[transition-state theory on HSE06-D3(BJ)//r²SCAN+rVV10] Si(110) with H termination away from the reaction site, reaction Ge2H6(g) → Ge2H5* + H* (dissociative adsorption) at two bonded surface atoms (bare Si and bare Si), 1.25 nm² simulation cell (remark: r2SCAN+rVV10 missed its lab check on barriers): log10 of the rate constant of crossing the barrier in s⁻¹ (from the adsorbed state, 800 °C) = 11.0, log10 of the rate constant of crossing the barrier in s⁻¹ (from the adsorbed state, 1000 °C) = 11.3